Compound	Symmetry	Case	Method	Remark	Result
L12 TiCo3	Pm-3m	-	DFT (PBEsol)	-	mean magnitude of the group velocity on the Fermi surface 2.302 10⁵ m/s
Co2NbMg	P4/mmm	fixed MgNbPt2 cell	HSE06 hybrid DFT	doubtful	mean magnitude of the group velocity on the Fermi surface 5.717 10⁵ m/s
L1₂-ordered AgPt3	-	under uniaxial strain of -1.6% in the [001] direction	DFT-LDA	-	mean magnitude of the group velocity on the Fermi surface 4.448 10⁵ m/s; elastic strain energy 1.215 meV atom⁻¹; uniaxial stress (tension positive) -1.709 GPa
Ba2SrSc	P4mm	-	r2SCAN+SOC	doubtful	mean magnitude of the group velocity on the Fermi surface 1.967 10⁵ m/s
TiW3	Fm-3m	-	HISS	-	mean magnitude of the group velocity on the Fermi surface 6.823 10⁵ m/s
Y2RhNi	P4/mmm	-	r2SCAN meta-GGA	-	mean magnitude of the group velocity on the Fermi surface 5.162 10⁵ m/s; Hill shear modulus 37.04 GPa; VRH Young's modulus 99.02 GPa; elastic modulus C11 151.1 GPa; elastic modulus C12 76.75 GPa; elastic modulus C13 73.55 GPa
1T-SiTe2	-	under uniaxial strain of +2% in the [11-20] direction, other dimensions fixed	rVV10	-	mean magnitude of the group velocity on the Fermi surface 4.624 10⁵ m/s; elastic strain energy 2.544 meV atom⁻¹; uniaxial stress (tension positive) 1.317 GPa
Pd3Cu	Pm-3m	-	DFT (PBEsol)	doubtful	mean magnitude of the group velocity on the Fermi surface 3.234 10⁵ m/s
RuMn3	Pm-3m	-	LAK	doubtful	mean magnitude of the group velocity on the Fermi surface 3.363 10⁵ m/s
BiTe3	P4/mmm	-	DFT (PBEsol)	-	mean magnitude of the group velocity on the Fermi surface 11.70 10⁵ m/s; elastic modulus C11 73.03 GPa; elastic modulus C12 76.36 GPa; elastic modulus C13 25.55 GPa; elastic modulus C33 106.2 GPa; elastic modulus C44 2.86 GPa
Ag3Cu	Pm-3m	-	r2SCAN meta-GGA	doubtful	mean magnitude of the group velocity on the Fermi surface 10.41 10⁵ m/s
AgSnGe	F-43m	fixed SnPtGe cell	DFT (PBEsol)	doubtful	mean magnitude of the group velocity on the Fermi surface 9.265 10⁵ m/s
CuNiYLa	Amm2	-	v2-sregTM	doubtful	mean magnitude of the group velocity on the Fermi surface 2.979 10⁵ m/s
Zr3Mg	Pm-3m	-	DFT (PBEsol)	doubtful	mean magnitude of the group velocity on the Fermi surface 2.278 10⁵ m/s
TiBiSe2	P-6m2	-	DFT-LDA	-	mean magnitude of the group velocity on the Fermi surface 3.931 10⁵ m/s; largest local magnetic moment (spin contribution) 0.000 Bohr magnetons
SnNi2Pd	P4/mmm	-	DFT (PBEsol)	-	mean magnitude of the group velocity on the Fermi surface 1.646 10⁵ m/s; Hill shear modulus 79.23 GPa; VRH Young's modulus 208.1 GPa; elastic modulus C11 269.3 GPa; elastic modulus C12 146.3 GPa; elastic modulus C13 147.4 GPa
TiPtZnIn	F-43m	on the lattice of TiNiZnIn	BEEF-vdW	-	mean magnitude of the group velocity on the Fermi surface 3.481 10⁵ m/s
AlGaBa2	R3m	-	rVV10	doubtful	mean magnitude of the group velocity on the Fermi surface 2.322 10⁵ m/s
NiRuSc2	P4/mmm	at p = 5 GPa	vdW-DF3-opt2	doubtful	mean magnitude of the group velocity on the Fermi surface 3.882 10⁵ m/s
AgPdLu2	P4/mmm	fixed Y2PdAg cell	HSE06 hybrid DFT	doubtful	mean magnitude of the group velocity on the Fermi surface 7.752 10⁵ m/s
BeZn2	I4/mmm	-	HSE06 hybrid DFT	doubtful	mean magnitude of the group velocity on the Fermi surface 12.21 10⁵ m/s
Zn2AgZr	P4/mmm	-	r2SCAN meta-GGA	doubtful	mean magnitude of the group velocity on the Fermi surface 3.641 10⁵ m/s
HfSi	Cmcm	-	DFT-LDA	doubtful	mean magnitude of the group velocity on the Fermi surface 5.218 10⁵ m/s
Heusler AlPd2Zr	-	+3% (001) biaxial strain, out-of-plane dimension fixed	HSE06 hybrid DFT	-	mean magnitude of the group velocity on the Fermi surface 4.910 10⁵ m/s; elastic strain energy 28.95 meV atom⁻¹; mean in-plane normal stress in the tension-positive convention 8.653 GPa